DFT results

Q: What does VASP (HSE06 single points, Freysoldt) give for vacancy (CN = 4 site) neighboring Nb and Mg (HfO<sub>2</sub> host, Δμ(O) = −4 eV)?
A: The depth of the first electron is 2.27 eV, the relaxation energy of the first electron is 1.14 eV and the correlation energy U is 0.526 eV.